First-principles data

BaGeAs2O8 (C2/m), neutral O vacancy (site 2 of 3), 36-atom cell; evGW@r²SCAN; computed largest eigenvalue gap in the neighborhood of the Fermi level: 6.507 eV; computed E_LUMO − E_HOMO: 6.507 eV